Simulation summary

formula & space group & case & method & remark & result \\
\hline
RuTiTa2O8 & P2/m, monoclinic & - & GGA-PBE & - & density of states within about 0.4 eV of the Fermi level 0.466 states/eV per atom \\
VNbTiN3 & P3m1, trigonal & - & GGA-PBEsol & - & density of states within about 0.4 eV of the Fermi level 0.463 states/eV per atom \\
TaZrHf2Se8 & P2/m, monoclinic & uniaxial strain ε = +0.5% along [010] & PBE+D3(BJ) & doubtful & density of states within about 0.4 eV of the Fermi level 0.272 states/eV per atom \\
TaNbC2 & P-6 & -2.4% biaxial strain in the (0001) plane & r2SCAN+SOC & doubtful: the cell may not be fully relaxed & density of states within about 0.4 eV of the Fermi level 0.416 states/eV per atom \\
CoRuSi4 & R-3m, rhombohedral & at a pressure of 16 GPa & GGA-PBE & - & density of states within about 0.4 eV of the Fermi level 0.375 states/eV per atom \\
ordered AgGaSe1.5Te0.5 & P3m1, trigonal & - & r2SCAN+D3(BJ) & - & density of states within about 0.4 eV of the Fermi level 0.491 states/eV per atom \\
HfTa3O8 & Pmmm & on the lattice of HfV3O8 & optB88-vdW & - & density of states within about 0.4 eV of the Fermi level 0.401 states/eV per atom \\
Mn6SSe4Te & P3m1, trigonal & - & GGA-PBEsol & - & density of states within about 0.4 eV of the Fermi level 0.498 states/eV per atom; spin polarisation near the Fermi level -28.23 %; largest spin moment on one atom 4.311 μB \\
1T'-molybdenum ditelluride & - & +3% biaxial strain parallel to (001), zero out-of-plane strain & DFT-LDA & - & density of states within about 0.4 eV of the Fermi level 0.398 states/eV per atom; energy relative to the unstrained cell 24.71 meV/atom; mean in-plane stress, positive in tension 4.918 GPa \\
Li6CoMnN4 & I222 & -0.75% biaxial strain in the (001) plane & GGA-PBEsol & doubtful & density of states within about 0.4 eV of the Fermi level 0.394 states/eV per atom; energy relative to the unstrained cell 1.216 meV/atom; mean in-plane stress, positive in tension -2.587 GPa \\
NbRu2IrO8 & Imm2 & at 5 GPa & GGA-PBEsol & - & density of states within about 0.4 eV of the Fermi level 0.467 states/eV per atom \\
Ti3Mo3CN5 & P3m1 & - & rSCAN & - & density of states within about 0.4 eV of the Fermi level 0.475 states/eV per atom \\
ordered Hf0.2Ti0.8SSe & P3m1, trigonal & - & DFT-LDA & - & density of states within about 0.4 eV of the Fermi level 0.291 states/eV per atom \\
ordered ZrSe0.25Te1.75 & P3m1, trigonal & - & DFT-LDA & - & density of states within about 0.4 eV of the Fermi level 0.513 states/eV per atom \\
Al10MoNi & P312, trigonal & - & GGA-PBE & - & density of states within about 0.4 eV of the Fermi level 0.498 states/eV per atom \\
TaCr2 & P63/mmc & - & GGA-PBE & - & density of states within about 0.4 eV of the Fermi level 0.949 states/eV per atom \\
ReW3S2Se6 & P3m1, trigonal & - & optB88-vdW & - & density of states within about 0.4 eV of the Fermi level 0.250 states/eV per atom \\
HfZr5N6 & C2/m & +4.5% shear strain between [010] and [001] & GGA-PBEsol & - & density of states within about 0.4 eV of the Fermi level 0.300 states/eV per atom; energy relative to the unstrained cell 12.63 meV/atom; shear stress 7.521 GPa \\
LiZn13 & Fm-3c & - & BLYP & - & density of states within about 0.4 eV of the Fermi level 0.146 states/eV per atom \\
Ti6AlSiC4 & P-6m2 & - & r²SCAN & - & density of states within about 0.4 eV of the Fermi level 0.289 states/eV per atom \\
Fe3SbO7 & R3m & - & GGA-PBE & doubtful & density of states within about 0.4 eV of the Fermi level 0.373 states/eV per atom \\
GaIn4BSb6 & Cm, monoclinic & - & r²SCAN & - & density of states within about 0.4 eV of the Fermi level 0.074 states/eV per atom \\
ordered Hf0.5Zr1.5MoN3 & P-3m1, trigonal & - & GGA-PBE & - & density of states within about 0.4 eV of the Fermi level 0.415 states/eV per atom \\
ordered Ta1.5Nb1.5CN2 & Cm, monoclinic & +2% biaxial strain parallel to (001), zero out-of-plane strain & r²SCAN & - & density of states within about 0.4 eV of the Fermi level 0.336 states/eV per atom \\